Computed values

With PET-MAD-S 1.6 (machine-learned potential), we obtain for Sn5Sr (Immm) (remark: without LO-TO splitting) a highest Γ-point phonon frequency of 142 cm-1.